Computed values

## zinc-blende carborundum, Cu_Si center, 3C polytype, charge +1, spin 1, about C3v symmetry, nucleus: Si with 4 C at 1.88 to 1.89 Å, 3.06 Å from the atom with the most spin, mean of 3 alike
HSE06 hybrid DFT results
remark: the isotropic part lacks core polarization
²⁹Si HFC A_xx (principal value of smallest magnitude): 8.78 MHz
intermediate-magnitude principal value of the ²⁹Si hyperfine tensor: 9.08 MHz
largest-magnitude principal component of A(²⁹Si): 9.47 MHz

## tetragonal copper dialuminide (#140), freestanding nanowire (growth direction [100], diameter 1.48 nm), 72 atoms per unit cell, composition Al48Cu24, T = 300 K, transport along the wire axis
PBEsol on rescaled r²SCAN geometries results
remark: not checked against measurements; partly reconstructed from the ideal cut
ballistic quantum conductance at ΔE_F = -0.1 eV: 11.0 G₀

## zinc-blende boron nitride, (C_N–V_B) defect complex, charge 0, spin 1, about C3v symmetry, nucleus: B with 4 N at 1.53 to 1.58 Å, 1.53 Å from the atom with the most spin, mean of 6 alike
PBEsol on HSE06 geometries results
isotropic ¹¹B hyperfine coupling constant: -5.32 MHz
¹¹B anisotropic hyperfine constant b (A∥ = a + 2b): 1.25 MHz
Voronoi atomic spin population ρ: 0.002 electrons

## c-elemental silicon, (Ga_Si–Te_Si) defect complex, total magnetization (μB): 0 for q = +1, 1 for q = 0
HISS results
remark: depends on the cell's size; such barriers missed their lab check, and real ones can be far lower
classical electron capture barrier at charge +1 from the configuration coordinate diagram: 0.02 eV
Marcus barrier for electron capture in charge state +1: 0.01 eV